With r²SCAN+rVV10, we obtain for rhombohedral Ge2BiSbTe5 (space group R3m) a unit-cell parameter a of 4.233 Å, a cell parameter along the c axis of 54.06 Å, a mass per unit volume of 6.615 g/cm^3 and an average nearest-neighbor distance of 2.939 Å.